Simulation summary

| Formula | Symmetry | Case | Method | Phonon-limited TCR at room temperature (r2SCAN, including any SOC correction) [% per K] |
|---|---|---|---|---|
| tetragonal Ta<sub>2</sub>W<sub>5</sub> | No. 139 | spin-orbit: if heavy | Ziman's formula (on r²SCAN's electron-phonon coupling, with PBEsol's spin-orbit correction) | 0.367 |
| hexagonal BiSc<sub>4</sub>Te<sub>3</sub> | No. 187 | spin-orbit: if heavy | Ziman's formula (on r²SCAN's electron-phonon coupling, with PBEsol's spin-orbit correction) | 0.363 |
| rhombohedral HfZrTaW<sub>3</sub> | No. 160 | spin-orbit: if heavy | Ziman's formula (on r²SCAN's electron-phonon coupling, with PBEsol's spin-orbit correction) | 0.358 |
| orthorhombic Y<sub>3</sub>ThBi<sub>4</sub> | No. 65 | - | Ziman's formula (on r²SCAN's electron-phonon coupling, with PBEsol's spin-orbit correction) | 0.348 |
| pyrite-type PtBi<sub>2</sub> | No. 205 | - | Ziman's formula (on r²SCAN's electron-phonon coupling, with PBEsol's spin-orbit correction) | 0.343 |
| Ti2PbSi3 | Pmmn | - | Ziman's formula (on r²SCAN's electron-phonon coupling, with PBEsol's spin-orbit correction) | 0.388 |
| rhombohedral Ac<sub>4</sub>N<sub>3</sub> | No. 166 | - | Ziman's formula (on r²SCAN's electron-phonon coupling, with PBEsol's spin-orbit correction) | 0.372 |
| cubic Li<sub>2</sub>AuGa | No. 216 | - | Ziman's formula (on r²SCAN's electron-phonon coupling, with PBEsol's spin-orbit correction) | 0.366 |